{"formula": "rhombohedral AgBi2S3Se2SnTl", "sg": "R3m, rhombohedral", "case": "carriers: holes, per-atom: 0.05", "xc": "GGA-PBEsol", "remark": "the doped crystal may be unstable", "SC transition temperature (hole-doped, 0.05 h⁺/atom) [K]": 21.7, "anisotropic T_c at a doping of 0.05 holes per atom [K]": 21.3, "EPC constant λ for p-type doping of 0.05 holes/atom": 2.07, "ω_log at 0.05 holes/atom [meV]": 10.3}